First-principles data

Formula & Symmetry & Case & Theory & Work function φ [eV] \\
\hline
MnFe & Pmma, no. 51 & (102)-oriented surface & r2SCAN & 4.3 \\